Relaxed structures from a DFT study of these cases:
- an N dangling bond (backed by two Si) with added H near the interface of SiO2 on Si3N4 (model 2)
- an N dangling bond (backed by two Si) near the interface of SiO2 on Si3N4 (model 2)

They can include metastable forms and reference structures, such as a clean host or a free molecule. Learned potentials proposed many of the starting structures, and made any amorphous part.

A periodic cell (H16N81O72Si94, charge +1), relaxed in r2SCAN:
263
Lattice="11.3 0 0 0 11.3 0 -0.2279 0.9257 25.4412" pbc="T T T"
Si 1.518 0.65 0.114
O 9.869 2.14 0.098
O 3.103 3.395 0.12
O 10.453 9.265 0.156
H 6.361 5.019 0.274
H 2.363 9.148 0.671
N 7.228 5.184 0.772
O 10.67 6.55 0.809
Si 8.717 1.278 0.878
N 2.085 5.832 0.863
H 7.637 9.022 0.932
O 2.899 0.929 0.978
N 0.327 0.171 1.224
H 2.608 6.653 1.151
N 6.981 8.316 1.226
N 7.347 2.345 1.349
Si 0.175 9.702 1.352
Si 3.087 2.475 1.457
N 1.79 9.087 1.506
N 9.586 4.237 1.552
Si 7.309 6.648 1.649
Si 7.886 3.948 1.793
H 5.658 0.433 1.89
N 1.572 3.012 2.217
Si 1.725 4.824 2.201
Si 10.181 5.764 2.158
Si 6.005 1.78 2.38
N 9.218 0.834 2.498
N 4.484 2.728 2.478
N 5.829 6.691 2.494
Si 5.869 8.384 2.534
N 8.712 6.502 2.739
Si 10.814 0.169 2.77
N 4.291 8.927 2.939
N 10.761 9.762 2.901
N 0.357 5.557 3.041
Si 2.632 9.285 2.997
H 5.319 6.04 3.061
H 2.756 0.359 3.233
N 7.482 4.253 3.489
N 2.758 4.891 3.576
N 2.803 10.843 3.825
Si 1.104 2.453 3.878
Si 3.792 3.522 3.924
Si 8.449 1.212 3.991
N 6.783 1.728 3.963
N 0.274 0.953 4.114
N 6.451 8.936 4.105
Si 8.163 5.672 4.162
N 1.925 8.265 4.183
H 0.925 8.469 4.243
Si 1.211 5.085 4.487
N 2.663 2.406 4.592
Si 4.797 8.793 4.619
Si 6.703 3.321 4.711
N 0.344 3.638 4.895
N 9.16 2.451 5.064
N 5.049 3.759 5.067
N 9.554 5.453 5.205
N 7.001 6.42 5.2
N 4.234 7.207 5.187
N 8.836 11.269 5.18
Si 7.311 8.125 5.33
Si 2.571 7.417 5.509
N 8.987 8.219 5.525
Si 3.338 11.135 5.48
Si 10.082 3.843 5.621
Si 0.407 0.268 5.774
N 1.745 5.911 5.815
N 4.235 9.776 5.874
Si 9.464 9.827 5.901
N 11.205 9.905 5.927
Si 5.531 6.697 6.135
N 4.264 1.111 6.224
Si 2.827 2.039 6.243
N 1.964 0.5 6.342
Si 9.195 1.25 6.301
N 7.353 3.771 6.275
Si 9.561 6.784 6.382
N 6.235 8.219 6.703
Si 4.845 3.859 6.822
N 10.761 1.167 6.914
N 2.061 8.031 7.07
Si 0.516 8.813 7.146
N 3.18 3.481 7.16
N 11.006 7.216 7.166
Si 5.322 9.568 7.242
N 5.468 5.448 7.295
Si 1.255 6.459 7.339
N 10.17 3.81 7.425
Si 7.21 5.172 7.383
N 8.801 10.027 7.486
N 6.134 11.055 7.49
Si 5.031 1.057 7.737
N 8.197 1.424 7.66
N 8.577 6.172 7.656
N 5.627 2.649 7.826
Si 7.304 2.834 7.77
Si 10.837 2.368 8.14
Si 7.701 11.133 8.129
H 9.107 9.342 8.168
N 1.135 2.637 8.629
Si 2.361 3.797 8.621
Si 9.284 4.84 8.586
N 0.118 9.53 8.616
H 11.148 10.504 8.579
N 1.815 5.479 8.674
N 7.711 4.137 8.763
N 4.634 9.356 8.754
H 4.162 8.462 8.963
N 4.275 0.8 9.298
H 7.714 10.941 9.549
N 10.364 1.905 9.826
N 10.099 5.253 10.023
Si 4.506 10.517 9.979
N 3.223 3.43 10.14
Si 2.202 6.404 10.069
N 3.697 7.267 10.065
Si 0.724 2.157 10.247
Si 0.017 8.83 10.166
H 4.574 6.827 10.313
N 1.36 7.839 10.408
Si 3.577 1.776 10.537
N 9.753 8.119 10.597
H 7.069 8.427 10.592
N 1.954 1.147 10.801
N 3.079 10.07 10.932
Si 9.637 6.515 11.075
Si 2.893 8.403 11.117
N 7.843 1.576 11.224
N 0.717 3.526 11.245
N 0.227 10.179 11.165
N 5.76 10.718 11.169
Si 9.501 1.994 11.378
H 7.239 2.372 11.399
Si 8.269 8.672 11.389
N 8.607 10.345 11.445
Si 2.297 3.98 11.529
Si 10.709 4.513 11.524
N 2.25 5.628 11.597
O 8.059 6.316 11.614
Si 1.716 10.96 11.563
Si 7.291 11.359 11.755
Si 10.146 10.644 12.031
N 4.421 1.622 12.116
N 9.52 3.51 12.187
N 10.45 0.994 12.419
O 4.639 5.368 12.416
N 10.726 6.045 12.353
Si 5.11 11.379 12.613
N 3.246 7.877 12.7
O 7.041 3.937 12.948
Si 3.266 6.194 12.853
O 2.674 3.388 12.972
N 8.174 8.262 13.106
Si 7.808 6.588 13.268
N 1.56 11.222 13.302
Si 5.736 4.763 13.438
H 3.585 8.524 13.395
N 6.644 11.411 13.398
Si 3.926 2.55 13.517
Si 8.576 3.899 13.549
O 4.067 10.522 13.48
N 10.3 10.164 13.674
Si -0.047 11.594 13.829
O 6.37 6.196 13.942
N 8.874 5.503 14.123
Si 10.411 6.285 14.076
O 4.946 3.592 14.254
Si 9.181 9.06 14.286
Si 2.9 11.283 14.328
O 2.891 5.77 14.367
O 3.461 1.485 14.629
O 8.768 2.798 14.729
O 10.095 7.763 14.732
O 0.323 5.693 14.956
Si 6.929 11.009 15.057
O 0.086 0.922 15.282
O 8.173 9.935 15.257
Si 1.821 5.556 15.564
O 5.606 10.321 15.708
O 2.88 10.537 15.751
O 7.14 1.102 15.894
Si 8.283 2.215 16.178
O 1.888 4.053 16.16
Si 4.253 10.139 16.564
O 2.18 6.653 16.695
Si 10.976 0.883 16.858
O 9.429 1.34 16.933
O 4.049 8.586 16.925
O 7.827 3.517 17.057
O 3.042 2.018 17.33
Si 1.799 3.034 17.413
O 9.013 5.966 17.402
O 0.475 2.116 17.503
O 10.673 8.092 17.531
O 0.062 10.717 17.477
Si 2.96 7.666 17.692
Si 7.9 4.886 17.948
O 4.336 11.064 17.882
O 6.407 5.556 18.064
Si 0.25 9.274 18.245
Si 10.108 6.772 18.305
O 1.801 8.684 18.322
Si 3.764 1.142 18.471
O 0.096 5.872 18.742
O 3.944 6.772 18.669
O 1.819 3.879 18.783
O 4.961 2.063 19.049
Si 5.264 5.945 19.179
O 8.482 4.558 19.42
O 2.713 0.825 19.681
Si 0.846 4.784 19.695
O 9.399 7.299 19.674
O 10.861 9.474 19.726
O 4.701 4.571 19.834
O 8.783 2.11 20.104
Si 4.957 3.066 20.321
O 10.937 3.864 20.315
Si 9.332 3.638 20.432
O 6.031 6.743 20.378
Si 9.874 8.518 20.626
O 1.888 5.452 20.746
O 6.439 11.75 20.776
Si 7.486 1.679 20.984
O 6.435 2.943 20.997
Si 2.939 1.153 21.256
O 3.741 2.591 21.319
O 8.534 9.188 21.257
O 10.782 7.952 21.847
O 8.915 4.006 21.947
O 3.972 11.344 21.863
O 1.519 1.118 22.047
Si 5.921 6.507 21.986
Si 2.67 6.048 22.053
Si 5.562 11.317 22.111
O 4.294 6.261 22.2
O 2.115 7.56 22.167
O 8.17 1.312 22.42
O 6.1 9.85 22.397
Si 7.524 9.106 22.541
O 1.112 9.93 22.537
O 6.63 5.193 22.583
O 6.89 7.614 22.727
Si 0.818 8.359 22.657
Si 0.795 11.399 23.105
Si 7.919 4.426 23.152
O 2.147 5.064 23.232
O 5.873 0.938 23.44
O 10.486 11.534 23.393
Si 7.334 1.57 23.785
O 8.381 9.811 23.759
O 7.252 3.167 23.944
O 8.869 5.193 24.22
O 0.591 8.006 24.208
Si 9.348 10.95 24.448
O 1.05 2.835 24.539
Si 1.563 4.384 24.561
O 1.526 11.609 24.552
N 0.152 5.269 25.062
N 8.24 12.201 25.115
Si 9.864 4.67 25.411
Si 0.425 6.955 25.389

A periodic cell (H16N81O72Si94, net moment 1 μB), relaxed in r2SCAN:
263
Lattice="11.3 0 0 0 11.3 0 -0.2279 0.9257 25.4412" pbc="T T T"
Si 1.521 0.665 0.117
O 9.855 2.135 0.087
O 3.106 3.386 0.117
O 10.427 9.278 0.185
H 6.308 5.006 0.364
N 7.232 5.165 0.749
H 2.378 9.206 0.711
O 10.667 6.543 0.813
Si 8.7 1.287 0.884
N 2.089 5.823 0.859
O 2.906 0.932 0.964
H 7.651 8.989 0.98
N 0.324 0.181 1.22
H 2.612 6.641 1.154
N 6.971 8.285 1.217
N 7.339 2.342 1.349
Si 0.203 9.726 1.325
Si 3.091 2.475 1.466
N 1.793 9.103 1.534
N 9.59 4.223 1.555
Si 7.301 6.616 1.651
Si 7.884 3.948 1.792
H 5.656 0.432 1.899
N 1.571 3.003 2.211
Si 1.726 4.823 2.211
Si 10.181 5.751 2.169
Si 6.004 1.778 2.395
N 9.208 0.816 2.49
N 4.487 2.731 2.479
N 5.835 6.654 2.502
Si 5.866 8.341 2.539
N 8.715 6.495 2.74
Si 10.814 0.23 2.761
N 4.306 8.901 2.932
N 10.744 9.774 2.899
N 0.363 5.558 3.04
Si 2.671 9.298 3.025
H 5.332 6.011 3.082
H 2.69 0.363 3.27
N 7.485 4.247 3.489
N 2.759 4.888 3.578
N 2.802 10.842 3.839
Si 1.112 2.454 3.886
Si 3.796 3.525 3.933
Si 8.448 1.214 4.002
N 6.784 1.728 3.969
N 0.281 0.946 4.109
N 6.464 8.921 4.104
Si 8.161 5.667 4.165
N 1.94 8.255 4.182
H 0.948 8.471 4.278
Si 1.21 5.081 4.489
N 2.668 2.406 4.593
Si 4.808 8.792 4.61
Si 6.712 3.327 4.727
N 0.345 3.632 4.899
N 9.178 2.434 5.047
N 5.052 3.759 5.069
N 9.562 5.45 5.199
N 7.007 6.412 5.216
N 4.244 7.206 5.196
N 8.839 11.258 5.179
Si 7.313 8.117 5.335
Si 2.583 7.412 5.511
N 8.991 8.216 5.531
Si 3.34 11.133 5.47
Si 10.072 3.831 5.61
Si 0.416 0.263 5.782
N 1.752 5.906 5.815
N 4.244 9.774 5.867
Si 9.461 9.824 5.913
N 11.206 9.899 5.922
N 4.274 1.105 6.214
Si 2.839 2.029 6.244
Si 5.532 6.697 6.151
N 1.967 0.503 6.349
Si 9.201 1.255 6.29
N 7.352 3.789 6.279
Si 9.563 6.775 6.38
N 6.245 8.219 6.714
Si 4.86 3.856 6.829
N 10.761 1.155 6.917
N 2.063 8.026 7.072
Si 0.518 8.807 7.143
N 3.185 3.475 7.16
N 11.008 7.21 7.163
Si 5.323 9.569 7.236
N 5.459 5.455 7.313
Si 1.256 6.454 7.335
N 10.172 3.804 7.42
Si 7.206 5.167 7.372
N 8.8 10.024 7.497
N 6.134 11.053 7.503
N 8.2 1.428 7.646
Si 5.03 1.06 7.731
Si 7.296 2.839 7.75
N 8.579 6.167 7.656
N 5.624 2.644 7.839
Si 10.836 2.365 8.132
Si 7.702 11.144 8.125
H 9.067 9.315 8.17
N 1.129 2.639 8.634
Si 2.362 3.792 8.614
Si 9.278 4.83 8.577
N 0.125 9.528 8.613
H 11.112 10.489 8.563
N 1.812 5.474 8.675
N 4.617 9.354 8.743
N 7.711 4.132 8.764
H 4.138 8.464 8.943
N 4.262 0.793 9.295
H 7.723 10.966 9.547
N 10.361 1.898 9.827
N 10.098 5.245 10.019
Si 4.492 10.514 9.965
N 3.217 3.424 10.143
Si 2.196 6.399 10.069
N 3.687 7.265 10.063
Si 0.72 2.156 10.243
Si 0.015 8.828 10.158
H 4.566 6.826 10.302
N 1.349 7.831 10.417
Si 3.57 1.768 10.527
N 9.746 8.115 10.594
H 7.06 8.417 10.595
N 1.945 1.144 10.805
N 3.072 10.065 10.936
Si 9.634 6.508 11.065
Si 2.886 8.397 11.114
N 7.839 1.567 11.226
N 0.217 10.174 11.165
N 5.749 10.707 11.165
N 0.711 3.515 11.255
Si 9.497 1.987 11.371
H 7.23 2.366 11.364
Si 8.264 8.664 11.384
Si 2.291 3.973 11.526
Si 10.705 4.507 11.516
N 8.597 10.335 11.451
N 2.243 5.62 11.599
O 8.055 6.306 11.612
Si 1.707 10.955 11.555
Si 7.28 11.351 11.743
Si 10.137 10.636 12.031
N 4.412 1.612 12.117
N 9.515 3.503 12.184
N 10.719 6.04 12.35
N 10.432 0.986 12.426
O 4.636 5.362 12.418
Si 5.1 11.369 12.605
N 3.239 7.87 12.701
Si 3.26 6.188 12.845
O 7.035 3.928 12.949
O 2.672 3.386 12.974
N 8.167 8.252 13.105
Si 7.804 6.578 13.263
N 1.552 11.216 13.3
Si 5.731 4.755 13.438
H 3.584 8.517 13.393
N 6.634 11.402 13.394
Si 3.921 2.542 13.512
Si 8.572 3.891 13.54
O 4.063 10.516 13.486
N 10.297 10.152 13.676
Si -0.057 11.585 13.824
O 6.367 6.186 13.945
N 8.868 5.492 14.124
Si 10.402 6.277 14.065
O 4.942 3.583 14.255
Si 9.176 9.051 14.28
Si 2.891 11.28 14.321
O 2.891 5.767 14.367
O 3.452 1.482 14.63
O 8.763 2.793 14.728
O 10.084 7.751 14.736
O 0.315 5.688 14.953
Si 6.922 11.001 15.046
O 0.076 0.914 15.28
O 8.164 9.925 15.255
Si 1.813 5.553 15.553
O 5.601 10.317 15.714
O 2.871 10.537 15.75
O 7.134 1.093 15.892
Si 8.274 2.208 16.17
O 1.881 4.053 16.161
Si 4.243 10.138 16.558
O 2.168 6.649 16.693
Si 10.966 0.88 16.852
O 9.42 1.337 16.935
O 4.039 8.585 16.924
O 7.819 3.51 17.055
O 3.028 2.014 17.333
Si 1.787 3.033 17.41
O 9.001 5.965 17.404
O 0.464 2.114 17.501
O 10.661 8.091 17.534
O 0.053 10.716 17.481
Si 2.949 7.662 17.685
Si 7.89 4.879 17.944
O 4.32 11.057 17.883
O 6.397 5.548 18.062
Si 0.241 9.273 18.245
Si 10.096 6.77 18.307
O 1.791 8.68 18.32
Si 3.75 1.135 18.471
O 0.085 5.87 18.745
O 3.934 6.767 18.663
O 1.807 3.876 18.782
O 4.946 2.056 19.048
Si 5.253 5.94 19.176
O 8.474 4.553 19.416
O 2.7 0.819 19.684
Si 0.837 4.782 19.696
O 9.391 7.299 19.678
O 10.854 9.471 19.728
O 4.688 4.566 19.829
O 8.773 2.106 20.101
Si 4.944 3.062 20.318
O 10.927 3.86 20.312
Si 9.322 3.634 20.431
O 6.02 6.739 20.373
Si 9.868 8.517 20.631
O 1.878 5.451 20.745
O 6.429 11.75 20.773
Si 7.476 1.678 20.984
O 6.424 2.942 20.989
Si 2.929 1.147 21.259
O 3.73 2.586 21.318
O 8.53 9.189 21.261
O 10.777 7.949 21.849
O 8.903 4 21.942
O 3.965 11.339 21.861
Si 5.915 6.505 21.984
O 1.511 1.11 22.054
Si 2.662 6.044 22.058
Si 5.556 11.32 22.113
O 4.287 6.259 22.194
O 2.106 7.557 22.17
O 8.158 1.311 22.419
O 6.099 9.856 22.402
Si 7.519 9.106 22.548
O 1.104 9.927 22.544
O 6.633 5.194 22.57
O 6.881 7.616 22.717
Si 0.81 8.354 22.669
Si 0.784 11.394 23.116
Si 7.918 4.431 23.157
O 2.145 5.057 23.231
O 5.86 0.948 23.433
O 10.476 11.523 23.403
Si 7.325 1.575 23.787
O 8.38 9.807 23.763
O 7.24 3.172 23.934
O 8.884 5.191 24.207
O 0.58 8.005 24.216
O 1.048 2.835 24.527
Si 9.329 10.955 24.46
Si 1.562 4.386 24.571
O 1.511 11.607 24.564
N 0.149 5.266 25.058
N 8.226 12.205 25.112
Si 9.861 4.669 25.421
Si 0.423 6.949 25.403

A periodic cell (H16N81O72Si94, net moment 1 μB), relaxed in HSE06:
263
Lattice="11.3 0 0 0 11.3 0 -0.2279 0.9257 25.4412" pbc="T T T"
Si 1.524 0.678 0.124
O 9.851 2.141 0.091
O 3.106 3.395 0.132
O 10.433 9.297 0.185
H 6.298 5.008 0.378
H 2.39 9.23 0.718
N 7.223 5.166 0.756
O 10.667 6.544 0.826
Si 8.7 1.295 0.888
N 2.083 5.815 0.867
O 2.912 0.938 0.963
H 7.631 8.979 0.972
N 0.329 0.192 1.226
H 2.625 6.622 1.153
N 6.964 8.274 1.233
Si 0.214 9.742 1.319
N 7.339 2.345 1.352
Si 3.094 2.475 1.472
N 1.803 9.12 1.537
N 9.581 4.225 1.555
Si 7.298 6.61 1.665
Si 7.88 3.952 1.795
H 5.655 0.439 1.896
N 1.574 2.994 2.218
Si 1.719 4.807 2.211
Si 10.178 5.743 2.173
Si 6.006 1.781 2.394
N 9.211 0.825 2.489
N 4.488 2.728 2.483
N 5.839 6.647 2.525
Si 5.866 8.333 2.555
N 8.713 6.485 2.747
Si 10.814 0.239 2.76
N 4.31 8.901 2.942
N 10.751 9.781 2.892
N 0.358 5.538 3.04
Si 2.677 9.302 3.031
H 5.332 6.004 3.097
H 2.722 0.361 3.275
N 7.481 4.245 3.49
N 2.751 4.874 3.579
N 2.806 10.84 3.847
Si 1.115 2.451 3.893
Si 3.792 3.516 3.933
Si 8.452 1.218 3.997
N 6.787 1.726 3.965
N 0.28 0.946 4.111
N 6.459 8.912 4.116
Si 8.158 5.659 4.17
N 1.941 8.26 4.183
H 0.956 8.495 4.29
Si 1.207 5.07 4.488
N 2.669 2.397 4.596
Si 4.804 8.787 4.622
Si 6.71 3.32 4.721
N 0.344 3.625 4.906
N 9.175 2.432 5.047
N 5.051 3.748 5.065
N 9.561 5.443 5.197
N 7.011 6.403 5.234
N 4.239 7.202 5.199
N 8.843 11.26 5.17
Si 7.31 8.11 5.345
Si 2.579 7.41 5.507
N 8.987 8.215 5.533
Si 3.335 11.128 5.477
Si 10.067 3.824 5.614
Si 0.413 0.262 5.779
N 1.749 5.906 5.808
N 4.238 9.769 5.877
Si 9.46 9.826 5.907
N 11.203 9.897 5.919
N 4.269 1.097 6.219
Si 2.84 2.025 6.247
Si 5.525 6.693 6.153
N 1.964 0.503 6.349
Si 9.202 1.249 6.287
N 7.349 3.784 6.269
Si 9.558 6.769 6.375
N 6.236 8.213 6.714
Si 4.864 3.846 6.822
N 10.76 1.153 6.916
N 2.052 8.02 7.065
Si 0.506 8.795 7.135
N 3.189 3.468 7.16
N 11.006 7.2 7.153
Si 5.32 9.566 7.239
N 5.459 5.446 7.304
Si 1.254 6.45 7.327
N 10.161 3.795 7.419
Si 7.207 5.167 7.35
N 8.797 10.034 7.484
N 6.131 11.048 7.51
N 8.199 1.43 7.64
N 8.579 6.16 7.65
Si 5.029 1.056 7.731
Si 7.297 2.84 7.739
N 5.627 2.638 7.83
Si 10.829 2.361 8.132
Si 7.702 11.149 8.12
H 9.117 9.364 8.171
N 1.125 2.638 8.626
Si 2.359 3.789 8.609
Si 9.268 4.824 8.571
N 0.099 9.507 8.604
H 11.148 10.483 8.568
N 7.702 4.135 8.748
N 1.813 5.471 8.667
N 4.622 9.35 8.748
H 4.145 8.463 8.951
N 4.26 0.79 9.291
H 7.74 10.974 9.544
N 10.366 1.899 9.825
N 10.085 5.236 10.018
Si 4.496 10.515 9.963
N 3.212 3.415 10.134
Si 2.2 6.396 10.059
N 3.688 7.263 10.058
Si 0.725 2.158 10.237
Si 0.016 8.817 10.154
H 4.565 6.824 10.298
N 1.354 7.827 10.411
Si 3.565 1.76 10.521
N 9.753 8.108 10.6
H 7.063 8.41 10.594
N 1.944 1.14 10.799
N 3.077 10.063 10.934
Si 9.634 6.502 11.063
Si 2.886 8.393 11.107
N 7.853 1.558 11.232
N 0.712 3.514 11.25
N 0.224 10.169 11.15
N 5.756 10.709 11.156
Si 9.508 1.977 11.371
H 7.246 2.358 11.37
Si 8.267 8.653 11.383
N 8.6 10.325 11.443
Si 2.292 3.97 11.514
Si 10.701 4.499 11.507
Si 1.71 10.951 11.549
N 2.249 5.617 11.587
O 8.056 6.312 11.607
Si 7.286 11.344 11.739
Si 10.143 10.624 12.016
N 4.411 1.604 12.104
N 9.523 3.491 12.186
N 10.718 6.029 12.341
N 10.445 0.972 12.415
O 4.642 5.368 12.414
Si 5.102 11.365 12.593
N 3.238 7.866 12.691
Si 3.263 6.186 12.835
O 7.045 3.937 12.937
O 2.683 3.387 12.958
N 8.171 8.244 13.1
Si 7.811 6.573 13.257
N 1.557 11.207 13.293
Si 5.738 4.755 13.425
H 3.592 8.514 13.376
N 6.633 11.395 13.384
Si 3.926 2.538 13.494
Si 8.578 3.893 13.535
O 4.068 10.511 13.476
N 10.303 10.138 13.656
Si -0.053 11.567 13.812
O 6.376 6.18 13.939
N 8.875 5.492 14.115
Si 10.408 6.277 14.054
O 4.953 3.575 14.23
Si 9.179 9.045 14.266
Si 2.9 11.278 14.308
O 2.89 5.766 14.356
O 3.454 1.481 14.611
O 8.76 2.807 14.73
O 10.088 7.749 14.722
O 0.322 5.698 14.942
Si 6.929 10.999 15.036
O 8.17 9.924 15.236
O 0.06 0.887 15.271
Si 1.818 5.565 15.546
O 5.613 10.32 15.714
O 2.886 10.542 15.737
O 7.152 1.09 15.877
Si 8.278 2.215 16.168
O 1.878 4.073 16.172
Si 4.253 10.15 16.553
O 2.178 6.667 16.675
Si 10.965 0.874 16.843
O 9.427 1.352 16.935
O 4.042 8.604 16.937
O 7.818 3.513 17.055
O 3.039 2.047 17.351
Si 1.783 3.046 17.412
O 8.994 5.97 17.42
O 0.479 2.103 17.474
O 10.653 8.09 17.545
O 0.043 10.714 17.482
Si 2.951 7.672 17.68
Si 7.887 4.878 17.948
O 4.325 11.08 17.868
O 6.395 5.546 18.069
Si 0.234 9.273 18.247
Si 10.084 6.777 18.323
O 1.784 8.679 18.313
Si 3.756 1.149 18.473
O 3.934 6.769 18.65
O 1.77 3.88 18.787
O 0.068 5.881 18.774
O 4.956 2.057 19.055
Si 5.246 5.939 19.174
O 8.472 4.549 19.416
O 2.715 0.816 19.686
Si 0.819 4.786 19.715
O 9.379 7.315 19.687
O 10.852 9.475 19.728
O 4.682 4.563 19.823
O 8.764 2.112 20.117
Si 4.942 3.064 20.321
O 10.913 3.867 20.333
Si 9.309 3.639 20.442
O 6.001 6.735 20.378
Si 9.865 8.53 20.636
O 1.867 5.442 20.764
O 6.427 11.76 20.791
Si 7.468 1.69 21
O 6.416 2.949 20.999
Si 2.934 1.145 21.261
O 3.728 2.584 21.315
O 8.53 9.2 21.27
O 8.882 4.013 21.945
O 10.774 7.967 21.851
O 3.97 11.346 21.873
Si 5.902 6.513 21.988
O 1.517 1.099 22.053
Si 2.653 6.046 22.069
Si 5.558 11.331 22.13
O 4.276 6.266 22.201
O 2.095 7.556 22.172
O 8.152 1.324 22.431
O 6.104 9.872 22.421
O 6.623 5.212 22.589
Si 7.519 9.116 22.554
O 1.105 9.925 22.571
O 6.868 7.631 22.708
Si 0.805 8.354 22.679
Si 0.785 11.397 23.123
Si 7.907 4.441 23.166
O 2.143 5.069 23.251
O 5.859 0.96 23.447
O 10.478 11.53 23.403
Si 7.321 1.588 23.798
O 8.383 9.816 23.768
O 7.233 3.182 23.944
O 8.884 5.193 24.21
O 0.572 7.987 24.219
O 1.054 2.847 24.538
Si 9.332 10.967 24.461
Si 1.564 4.396 24.589
O 1.506 11.621 24.57
N 8.227 0.914 25.115
N 0.145 5.266 25.077
Si 9.854 4.672 25.424
Si 0.418 6.947 25.415
